{"compound": "individual Pt adatom on Co(0001) at +3% (tensile) in-plane biaxial strain", "method": "RPBE", "shortest adatom–Co bond length at the global-minimum site [Å]": 2.43, "adsorption height at the most stable site, measured from the clean surface's topmost atom [Å]": 1.88, "Bader charge at the most stable site [e]": -0.54, "absolute Hirshfeld spin moment of the adatom at its most stable site [μB]": 0.64}